According to r2SCAN, the 197Au Mössbauer spectrum of NiRhAuSn [F-43m] has a gold quadrupole splitting Δ of 0.00 mm/s.
According to r2SCAN, 197Au Mössbauer spectroscopy of Heusler Au2InSm has a gold quadrupole splitting Δ of 0.00 mm/s.
At the r2SCAN+rVV10 level, 197Au Mössbauer spectroscopy of cubic AuBi [Fm-3m, cubic] shows a gold quadrupole splitting Δ of 0.00 mm/s.
According to r2SCAN, 197Au Mössbauer spectroscopy of cubic Au2TiZn [Fm-3m, cubic] has a gold quadrupole splitting Δ of 0.00 mm/s.
At the r2SCAN level, 197Au Mössbauer spectroscopy of cubic AuZn7 [Fm-3m, cubic] shows a gold quadrupole splitting Δ of 0.00 mm/s.
At the r2SCAN level, 197Au Mössbauer spectroscopy of cubic AuS8Zr4 [F-43m, cubic] shows a gold quadrupole splitting Δ of 0.00 mm/s.
According to r2SCAN, 197Au Mössbauer spectroscopy of cubic AuHfInPd [F-43m, cubic] has a gold quadrupole splitting Δ of 0.00 mm/s.
At the r2SCAN level, 197Au Mössbauer spectroscopy of cubic AuCuInZr [F-43m, cubic] shows a gold quadrupole splitting Δ of 0.00 mm/s.